r²SCAN molecular dynamics predicts that one impact of a neutral 25 eV Ar atom on bare Si(100), with buckled dimers (p(2×2)) (incident at 75° from the normal, on a line that passes 1.56 Å from Si at the top and 1.55 Å from Si 0.7 Å below the top, slab at 0 K, at the moment of the greatest force on the projectile) (remark: one trajectory, not a mean) has a force F exerted on the projectile of 6.4 eV/Å, a separation between the projectile and its nearest Si neighbour of 1.93 Å, a signed depth of the projectile from the uppermost host atom (positive downward) of -1.68 Å and a projectile kinetic energy E_k of 21.10 eV. HSE06 on r²SCAN geometries predicts that B-doped InGaZnO4 (R3m, 25% of Zn sites substituted, 3.1×10²¹ cm⁻³) (crystal with Ga and Zn in separate layers, periodic array of neutral dopants, at the undoped r2SCAN lattice, site symmetry m, no spin-orbit coupling) (remark: not checked against measurements; the host is distorted throughout the cell; another form is close in energy, and other methods may prefer it) has a scattering potential of the dopant for conduction electrons (product of cell volume and r.m.s. matrix element, wave vector change 1.12 Å⁻¹, 2.69 eV from the band edge) of 60 eV Å³. ωB97M-V//ωB97X-D3(BJ) gives the reactant complex of the gas-phase ligand exchange ReCl5 + Al(CH3)3 → Re(CH3)Cl4 + Al(CH3)2Cl (triplet) (remark: not checked against measurements; strong spin-orbit coupling is left out) a relative enthalpy at 298 K (vs. separated reactants) of -34.9 kJ mol⁻¹. HSE predicts that Ru in an interstitial position in Al7 B1 N8 (Cm) (an ordered alloy) (remark: a lower state may be missing; this method missed its lab check) has a most positive thermodynamically stable charge state of 3 e. r²SCAN-D4//ωB97X-D3(BJ) predicts that the gas-phase proton-transfer reaction Al(CH3)3 + PH3 → Al(CH3)2(PH2) + CH4 (remark: the same calculation in ωB97M-V missed its lab check on activation energies) has a H(TS) − H(separated reactants) at 298 K on the singlet (S = 0) surface of 55.6 kJ mol⁻¹. r²SCAN gives an O atom (bonded to 1 In, 1 Ga and 1 Zn; 3.04 Å from the defect) at an O vacancy holding one H (charge -1; as H on metal; the missing O was bonded to 2 In, 1 Ga and 1 Zn; nearest metals In at 1.7 Å, Ga at 2.0 Å, In at 2.4 Å, Zn at 2.7 Å and Zn at 3.4 Å) in low-density a-InGaZnO4 model with ρ = 4.75 g·cm⁻³ (remark: such values missed their lab check; a learned potential made the glass; it may ionize in a larger cell; metals trap two of the electrons, and in HSE06 such forms are almost never as stable as charge +1) an electric quadrupole coupling constant C_Q of the O-17 nucleus of 5.78 MHz and an EFG asymmetry parameter η of 0.22. HISS gives one H atom captured in an O vacancy in a-InWZnO_x (In:W:Zn = 3:1:2) (Fermi level at the conduction band minimum, against ½O2 and ½H2) (remark: a learned potential made the glass; not checked against measurements; single trapped electrons weren't searched, and may be lower in hybrids) a formation energy spread (1σ) over sites at charge +1 of 0.26 eV. r²SCAN gives Co on Al's site in Ga7AlAs8 (F-43m) (an ordered alloy) a no. of unpaired e⁻ (charge 0) of 2, a no. of unpaired e⁻ (charge -1) of 3, a Co site-projected magnetic moment inside the PAW augmentation sphere, defect charge 0 of 1.97 μ_B and a Co site-projected magnetic moment inside the PAW augmentation sphere, defect charge -1 of 2.20 μ_B.